[r²SCAN on HSE06 geometries] theta-Al2O3 (C2/m), vacancy of O next to a vacancy of O, charge +1, spin 1/2, on the O site with 3 Al at a mean 1.83 Å and the O site with 3 Al at a mean 1.79 Å, about C1 symmetry, nucleus: Al with 3 O at 1.77 to 1.82 Å, 2.62 Å from the atom with the most spin (remark: this charge is never the stable one): ²⁷Al C_Q = 9.54 MHz, integrated spin magnetization in the atom's Voronoi volume = 0.081 electrons
[HSE06] AlN, Ir(Al) defect, charge -2, spin 1, about C3v symmetry, nucleus: Al with 4 N at 1.87 to 1.90 Å, 5.16 Å from the atom with the most spin, mean of 6 alike: ²⁷Al C_Q = 2.23 MHz, EFG asymmetry parameter η = 0.74, integrated spin magnetization in the atom's Voronoi volume = 0.001 electrons, atomic p spin population ρ_p (PAW sphere) = 0.001 electrons